compound  case  functional  remark  result
AB-type thermal ALD process for NiSi2 on Si-terminated NiSi2(111) (A = Ni(iPr-dad)2, B = SiH3Cl)  doses: 10 Pa for 2 s then 100 Pa for 10 s, with 5 s purges, iPr-dad: 1,4-diisopropyl-1,4-diazabutadiene  a mean-field microkinetic model on optB88-vdW//rev-vdW-DF2 (worse than guessing on published processes)  this model missed its lab check; growth from the precursor alone may be false; the model has no sink for the precursor's carbon, so any that stays limits growth; some by-products' volatility is assumed; unlimited, CVD-like growth from an endless supply of gas, with solid C favoured  net Ni GPC at 400 °C 1.3 atoms/nm²; net Si GPC at 400 °C 2.6 atoms/nm²
thermal ALD of Ni2Si on Ni-terminated δ-Ni2Si(100) (b < a < c setting) using Ni(CH2CHCH2)2 followed by Si3H8  doses: 10 Pa for 2 s then 100 Pa for 10 s, with 5 s purges  a mean-field microkinetic model on r2SCAN+rVV10//rev-vdW-DF2 (worse than guessing on published processes)  this model missed its lab check; growth from the precursor alone may be false; the precursor already loosens a ligand as it lands; the model has no sink for the precursor's carbon, so any that stays limits growth; saturation is unsure, as dense layers rebuild the surface; unlimited, CVD-like growth from an endless supply of gas, off the film's composition, with solid C favoured  net Ni GPC at 400 °C 24000 atoms/nm²; net Si GPC at 400 °C 47000 atoms/nm²
thermal ALD NiSi (substrate: NiSi(111), termination: Ni/Si, pulse order: Ni(iPr-dad)2, SiH4)  doses: 10 Pa for 2 s then 100 Pa for 10 s, with 5 s purges, iPr-dad: 1,4-diisopropyl-1,4-diazabutadiene  a mean-field microkinetic model on optB88-vdW//rev-vdW-DF2 (worse than guessing on published processes)  this model missed its lab check; growth from the precursor alone may be false; the model has no sink for the precursor's carbon, so any that stays limits growth; no growth of NiSi, with solid Si3N4 favoured; that may be false, as this functional puts deposition too far uphill; not yet steady  net Ni GPC at 100 °C 0.00 atoms/nm²; net Si GPC at 100 °C 0.00 atoms/nm²